At the harmonic transition-state theory on RPBE//rev-vdW-DF2 level, the elementary step SiCl₄* → SiCl₃* + Cl* on RuSi(110) (CsCl structure, Ru/Si termination) precovered with 6.2 Cl nm⁻² (in-plane cell area 0.97 nm²) (remark: the search may have missed a lower arrangement of the layer; may be too fast, as any rise to the separated fragments isn't counted; DFT didn't follow the whole path) shows a log10(s_r) at 300 °C, with s_r the reactive sticking coefficient without blocking by the layer of -31.6. According to rev-vdW-DF2, ZrCl₃ on Al-terminated ZrAl₃(110) with the ZrAl₃-type (D0₂₃) structure has a zero-point energy change on adsorption (ΔZPE) of 0.02 eV, a q_Bader(ads) of -0.87 e, a ΔΦ_ads at an area of 1.47 nm² per adsorbate of 0.15 eV and an ω_max of the adsorbate (harmonic) of 316 cm-1. According to PBEsol, Zn segregated to the Σ11 (332)[11̄0] symmetric tilt GB in face-centred cubic Cu (solute coverage of 0.83 nm⁻²) (remark: the same calculation in r2SCAN missed its lab check) has a minimum segregation energy over all sites, relative to the most stable bulk Cu site (negative if bound) of -0.14 eV. According to r²SCAN, Cr on In's site in bixbyite In2O3 (Ia-3) (C2-symmetric In site, neutral, 3 unpaired electrons) has an on-site force constant of Cr along the softest direction of 14.1 eV/Å², an intermediate principal on-site spring constant k_mid of chromium of 17.1 eV/Å² and a Cr self-force constant along the stiffest principal axis of 18.3 eV/Å². At the ωB97X-D3(BJ) level, the gas-phase addition Mo((CH3)3CN)2(N(CH3)2)2 + N2H4 → Mo((CH3)3CNH)((CH3)3CN)(N(CH3)2)2(NH2NH) shows an entropy change from separated reactants to the transition state on the singlet potential energy surface at 298 K and 1 bar of -200.7 J/(mol K) and a change in zero-point energy on going from the free reactants to the singlet transition state of -5.2 kJ mol⁻¹. According to HSE06 ΔSCF on r²SCAN geometries, an O atom (neighbours Ga at 1.89 Å (which has 5 O), Zn at 1.99 Å (4 O), Zn at 1.99 Å (4 O), Zn at 2.00 Å (4 O)) in non-crystalline In–Ga–Zn oxide with [In]:[Ga]:[Zn] = 1:3:2 (pristine, quenched model 8) (remark: not checked against measurements; a learned potential made the glass) has an O 1s core-level shift (CLS) from the mean O binding energy in the pristine film of -0.24 eV. At the r²SCAN+rVV10 level, a single Sb adatom on clean InP(110) (remark: not checked against measurements) shows an E_ads (vs. isolated atom, negative = bound) of -2.023 eV. At the LAK on r²SCAN geometries level, a Ga atom (bonded to 4 O; to 5 O without the defect; 3.69 Å from the defect) at interstitial H (charge -1; as H on metal; nearest metals In at 1.9 Å, In at 2.0 Å, Ga at 3.0 Å, Ga at 3.2 Å and In at 3.4 Å) in amorphous In-Ga-Zn oxide (In:Ga:Zn = 2:3:1) (remark: such values missed their lab check; a learned potential made the glass; the structure isn't a minimum in HSE06; usually not the lowest form at this charge) shows a gallium-71 quadrupolar coupling C_Q of -17.7 MHz. According to PBE0-D3(BJ)/SMD//B3LYP-D4 with no outer waters, the aqueous equilibrium [Sn(C2H4O2)(OH)(H2O)2]⁺ + C2H3O2⁻ ⇌ [Sn(C2H3O2)2(H2O)2] + H2O (ligand, in any protonation state: acetate) (remark: the same calculation in ωB97M-V/SMD missed its lab check; the method's mean absolute error on like measurements is 10.0 log units) has a decadic logarithm of the complexation constant at 25 °C of 8.6. According to r²SCAN+rVV10, a shorted MIM capacitor with a wurtzite Al₀.₆₇Sc₀.₃₃N(0001) dielectric and W(110) electrodes (8 cation planes thick, ordered alloy with zigzag chains of the rarer cation, bcc W strained to fit the film, abrupt single-domain model, with 1/3 N added for each outermost cation at its top interface, polarized toward the top interface) (remark: not checked against measurements) has an out-of-plane electric field E_z inside the film (negative if antiparallel to P) of 3.7 MV/cm. At the PBEsol level, a cluster of 5 zinc atoms on an octahedrally coordinated (1T) SnS₂ monolayer (unreacted with the surface) (remark: the same calculation in r2SCAN+rVV10 missed its lab check; rests on an intact structure that is metastable against reacting with the surface; the flat form isn't level) shows a heaped or upright form energy, taken relative to the flat-lying form of -0.05 eV. At the HSE06 level, the Ta_Hf–N_O pair in ferroelectric orthorhombic HfO₂ (charge +1, spin 1/2, on the O site with 3 Hf at a mean 2.10 Å, about C1 symmetry, nucleus: O with 3 Hf at 2.03 to 2.15 Å, 2.84 Å from the atom with the most spin) (remark: the electron may be partly the host's own) shows an oxygen-17 hyperfine interaction tensor eigenvalue closest to zero of -3.78 MHz, a ¹⁷O HFC principal value A_ii (second largest in magnitude) of -3.86 MHz, a ¹⁷O A-tensor eigenvalue of largest magnitude of -13.4 MHz and a core-polarization contribution to the ¹⁷O isotropic hyperfine coupling constant of 2.40 MHz. According to r²SCAN+rVV10, one N2 molecule in a-SnO₂ (at one cell's bottleneck, in a ring of 5 Sn and 5 O atoms, centred 1.75 Å from the nearest atom of the undisturbed glass, closest contact N to O 2.25 Å) (remark: a learned potential made the glass; bonds of the glass change; for the intact gas, which may also react with the glass) has a site-to-site jump distance across the barrier of 5.9 Å, a maximum net displacement of a glass atom in the jump over the barrier of 1.5 Å, a diffusion barrier of that individual hop from its less stable site, with coarser settings of 2.29 eV and a barrier height of that single hop above the lower of its two minima, at coarser numerical settings of 3.45 eV. According to PBEsol on r²SCAN geometries, Hf-site Ti in amorphous Hf₄₁Si₁₁N₄₈ (average over sites) (remark: not checked against measurements; a learned potential made the glass) has an E_f of the substitutional defect relative to bulk Ti and bulk Hf of 0.45 eV. According to harmonic transition-state theory on r²SCAN+rVV10//rev-vdW-DF2, the elementary step HCOOH* → COOH* + H* on O-covered Ru(0001) with 5.9 preadsorbed O atoms per nm² (in-plane cell area 1.02 nm²) (remark: the same calculation in rev-vdW-DF2 missed its lab check on clean surfaces' barriers; the barrier may be too high, as the path starts above the reactants' lowest state; any barrier to entering the layer is left out) has a log10(s_r) at 300 °C, with s_r the reactive sticking coefficient without blocking by the layer of -0.3. According to r²SCAN, the recoil ejection of F from the surface of initially bare amorphous InGaZnO4, then modified (O replaced by 2 F: 0.9 per nm²) (kick along the outward normal to the F atom, which has 1 F-In and 1 F-Ga bonds to the surface and is outermost, 1.16 nm² cell at 0 K) (remark: not checked against measurements; a learned potential made the glass) has an unrelaxed removal energy of neutral F (all atoms fixed) of 5.78 eV. According to HSE06 on r²SCAN geometries, an O atom (bonded to 3 In and 1 Ga; 2.42 Å from the defect) at an O vacancy (charge +2; the missing O was bonded to 2 In and 2 Ga; nearest metals Ga at 2.3 Å, Ga at 2.3 Å, In at 2.4 Å, In at 2.4 Å and In at 3.6 Å) in amorphous In-Ga mixed oxide with a molar In-to-Ga ratio of 2:1 (remark: such values missed their lab check; a learned potential made the glass) has a ¹⁷O quadrupole coupling constant (C_Q) of -3.01 MHz. At the vdW-DF2 level, InMe3 adsorbed on bare WC(0001), ending in W (coverage 1.14 per nm², reacted: split into InCH3 (on W) and 2 × CH3 (on W), 2 In-C bonds opened) shows a shortest In-W bond length between adsorbate and surface of 2.74 Å. At the BEEF-vdW on rev-vdW-DF2 geometries level, an ordered monolayer of the amine C10H6F17N (R-NH2 → RNH2*, R = 1H,1H,2H,2H-perfluorodecyl) on clean MgO(100) surface (coverage 3.25 molecules nm⁻², 2 per surface cell) (remark: not checked against measurements) shows an average reaction energy per adsorbate (uncoated surface and gas as reference, negative = favourable) of -1.34 eV. At the LAK on r²SCAN geometries level, an O atom (bonded to 1 In and 2 Ga; 2.61 Å from the defect) at interstitial H (charge -1; as H on metal; nearest metals Ga at 1.7 Å, In at 2.1 Å, Ga at 2.5 Å, Ga at 3.1 Å and Ga at 3.4 Å) in amorphous In-Ga oxide (In:Ga = 1:2) (remark: such values missed their lab check; a learned potential made the glass; usually not the lowest form at this charge) shows a ¹⁷O quadrupole coupling constant (C_Q) of 5.00 MHz. At the harmonic transition-state theory on RPBE//rev-vdW-DF2 level, SiH₃CH₃(ads) → CH₃(ads) + SiH₃(ads) on CoSi(100) (Co/Si termination, Co precoverage 20.5 nm⁻²) (in-plane cell area 1.17 nm²) (remark: a pose with a barely broken bond is lower; an adsorbed state may be short-lived; it may split as it lands; the path may rise further; only an estimate, as no saddle converged; further bonds break past the saddle) shows a decadic logarithm of the forward rate coefficient in s⁻¹ at 200 °C of 8.5, a decadic logarithm of the forward rate coefficient in s⁻¹ at 300 °C of 9.2 and a decadic logarithm of the forward rate coefficient in s⁻¹ at 400 °C of 9.6. At the r²SCAN level, the Li_Ga–Al_Ga pair in wurtzite GaN (P6₃mc, no. 186) (net charge -2 e) (remark: such values missed their lab check) shows a N 1s XPS binding energy shift from the pristine host (initial-state approximation, one atom 1.1 Å away from the defect center) of -2.14 eV, a ΔE_B(N 1s) relative to the perfect crystal (initial state, mean of 2 atoms 2.5 Å from the defect centre) of -0.91 eV, a ΔE_B(N 1s) relative to the perfect crystal (initial state, mean of 2 atoms 2.6 Å from the defect centre) of -1.83 eV, a N 1s XPS binding energy shift from the pristine host (initial-state approximation, one atom 3.3 Å away from the defect center) of -0.85 eV and a N 1s XPS binding energy shift from the pristine host (initial-state approximation, one atom 3.4 Å away from the defect center) of -1.81 eV. According to r²SCAN on r²SCAN+rVV10 geometries, an O atom (in CO; bonded to C) of reacted Mo(CO)6 (split into C5MoO5 (on N and Si) and CO (on N and Si)) on clean β-Si₃N₄(0001) surface (adsorbed at a surface density of 0.67 × 10¹⁴ per cm²) (remark: the surface is metastable, as it has a lower form; other products may be lower; less sure, as electrons probably drifted into a level that the hole pulls down) has a final-state Bader charge of O, including the core-hole charge of -0.69 e and a change in adsorbate Bader electron population from the ground state to the core-hole state (overestimates electron transfer) of 0.55. According to HSE06, a Ce_Al center in Al₇BN₈ (Cm, no. 8) (ordered alloy, Wyckoff 4b, NN: 4 N, d_avg = 1.90 Å, Δμ_i = 0 vs. pure elements) (remark: a hybrid suits this metal reservoir poorly; not checked against measurements) has a formation energy at the VBM for charge state -2 of 10.83 eV.